compound, space group, case, theory, remark, result
TaCuAl2, P4/mmm, -, hybrid DFT (HSE06), -, density of states N(E) averaged over approximately EF ± 0.2 eV 0.187 states/eV per atom; mean Fermi velocity ⟨vF⟩ 8.502 10⁵ m/s
Cr2CSn, P6_3/mmc, in the V2CSn lattice, MS1, -, density of states N(E) averaged over approximately EF ± 0.2 eV 0.487 states/eV per atom; electron spin polarization in an energy window around EF -7.25 %; maximum local spin moment 1.576 μB
Au3Cd intermetallic, Pm-3m, -, optB88-vdW, -, density of states N(E) averaged over approximately EF ± 0.2 eV 0.321 states/eV per atom
Cu2Pt3 intermetallic, P-3m1, -, DFT (r2SCAN), -, "density of states N(E) averaged over approximately EF ± 0.2 eV 1.294 states/eV per atom; Drude plasma energy ħω_p averaged over directions 5.581 eV; basal-plane Drude plasma energy ħω_p 5.378 eV; ħω_p,c 5.966 eV; ⟨ρλ⟩ (orientational average) 7.433 10⁻¹⁶ Ω m²; basal-plane resistivity scaling figure of merit (ρ0λ) 7.946 10⁻¹⁶ Ω m²"
Ta7Mo intermetallic, Cmmm, -1.6% equibiaxial strain in (010), optPBE-vdW, -, density of states N(E) averaged over approximately EF ± 0.2 eV 1.220 states/eV per atom; strain energy 7.636 meV atom⁻¹; average in-plane stress (tensile positive) -4.380 GPa
Ni3Pd intermetallic, I4/mmm, -, SCAN, -, density of states N(E) averaged over approximately EF ± 0.2 eV 1.218 states/eV per atom; mean Fermi velocity ⟨vF⟩ 2.845 10⁵ m/s; electron spin polarization in an energy window around EF -77.32 %; maximum local spin moment 0.861 μB
Pd3Cd intermetallic, Pmm2, -, hybrid DFT (HSE06), -, density of states N(E) averaged over approximately EF ± 0.2 eV 0.374 states/eV per atom; mean Fermi velocity ⟨vF⟩ 5.149 10⁵ m/s
magnesium ruthenium germanide MgRu2Ge2, I4/mmm, -, DFT (LDA), -, density of states N(E) averaged over approximately EF ± 0.2 eV 0.245 states/eV per atom
V8Rh intermetallic, I4/mmm, uniaxial strain ∥ [001]: +2.4%, hybrid DFT (HSE06), -, density of states N(E) averaged over approximately EF ± 0.2 eV 0.760 states/eV per atom; strain energy 5.752 meV atom⁻¹; uniaxial stress (tension positive) 6.233 GPa
ScAuZnIn intermetallic, F-43m, -, DFT (PBEsol), -, density of states N(E) averaged over approximately EF ± 0.2 eV 0.332 states/eV per atom; mean Fermi velocity ⟨vF⟩ 7.700 10⁵ m/s; Hill-averaged shear modulus GH 29.06 GPa; Young's modulus (Voigt–Reuss–Hill average) 79.62 GPa; elastic modulus C11 116.5 GPa; elastic modulus C12 94.94 GPa
calcium lanthanum copper arsenide CaLaCu2As2, P-3m1, -, DFT (PBEsol), "doubtful: the average over energy may be far from the value at the Fermi level itself, and can even change the other way", density of states N(E) averaged over approximately EF ± 0.2 eV 0.327 states/eV per atom
Cr2MoFe intermetallic, Fm-3m, in the V2MoFe lattice, PBEsol+SOC, -, density of states N(E) averaged over approximately EF ± 0.2 eV 1.180 states/eV per atom; maximum local spin moment 2.122 μB; magnitude of the largest atomic orbital magnetic moment 0.058 μB
AlPd2Cu intermetallic, Fm-3m, -, DFT (r2SCAN), -, density of states N(E) averaged over approximately EF ± 0.2 eV 0.398 states/eV per atom; mean Fermi velocity ⟨vF⟩ 7.669 10⁵ m/s
rock-salt TaC, Fm-3m, +0.75% shear strain between [001] and [110], r²SCAN-L, -, density of states N(E) averaged over approximately EF ± 0.2 eV 0.319 states/eV per atom; mean Fermi velocity ⟨vF⟩ 9.359 10⁵ m/s; strain energy 0.352 meV atom⁻¹; shearing stress 1.410 GPa
HfCuNi3Zn intermetallic, R3m, -, HSE03+SOC, -, density of states N(E) averaged over approximately EF ± 0.2 eV 0.488 states/eV per atom
BaLaAu2Zn2, P-3m1, -, DFT (r2SCAN), -, "density of states N(E) averaged over approximately EF ± 0.2 eV 0.614 states/eV per atom; Drude plasma energy ħω_p averaged over directions 4.187 eV; basal-plane Drude plasma energy ħω_p 4.772 eV; ħω_p,c 2.655 eV; ⟨ρλ⟩ (orientational average) 17.23 10⁻¹⁶ Ω m²; basal-plane resistivity scaling figure of merit (ρ0λ) 13.55 10⁻¹⁶ Ω m²"
MoTaSi2C4, P3m1, under 4 GPa pressure, hybrid DFT (HSE06), -, density of states N(E) averaged over approximately EF ± 0.2 eV 0.297 states/eV per atom
titanium indium oxide Ti2InO, P6_3/mmc, -, SG4, -, density of states N(E) averaged over approximately EF ± 0.2 eV 0.776 states/eV per atom
HfZrS3Te, P3m1, +1.5% biaxial strain in the (0001) plane, rVV10, -, density of states N(E) averaged over approximately EF ± 0.2 eV 0.235 states/eV per atom; strain energy 3.959 meV atom⁻¹; average in-plane stress (tensile positive) 1.768 GPa
rhombohedral bismuth, -, +0.8% equibiaxial strain in (11-20), mBEEF, -, density of states N(E) averaged over approximately EF ± 0.2 eV 0.084 states/eV per atom; strain energy -0.073 meV atom⁻¹; average in-plane stress (tensile positive) 0.512 GPa
NiAu2CuSn2 intermetallic, Immm, under 4 GPa pressure, DFT (r2SCAN), -, density of states N(E) averaged over approximately EF ± 0.2 eV 0.391 states/eV per atom
Pb4CGe3, P-4m2, -3% biaxial strain in the (001) plane, DFT (PBEsol), -, density of states N(E) averaged over approximately EF ± 0.2 eV 0.223 states/eV per atom; strain energy 9.155 meV atom⁻¹; average in-plane stress (tensile positive) -1.885 GPa
NbWMo2 intermetallic, P4/mmm, -, AM05, -, density of states N(E) averaged over approximately EF ± 0.2 eV 0.470 states/eV per atom; mean Fermi velocity ⟨vF⟩ 7.367 10⁵ m/s
HfTaNbCu intermetallic, F-43m, -, DFT (PBEsol), -, density of states N(E) averaged over approximately EF ± 0.2 eV 0.809 states/eV per atom; mean Fermi velocity ⟨vF⟩ 3.684 10⁵ m/s; Hill-averaged shear modulus GH 61.53 GPa; Young's modulus (Voigt–Reuss–Hill average) 164.3 GPa; elastic modulus C11 218.2 GPa; elastic modulus C12 140.3 GPa